Simulation summary

tetragonal Co2 Mn1 Sn1 (space group P4/mmm), neutral Co antisite on the Mn site, 32-site supercell, all Δμ = 0 relative to the elemental phases by r2SCAN+rVV10 (remark: doubtful: it includes the strain energy of another functional's geometry) → formation energy E_f 0.43 eV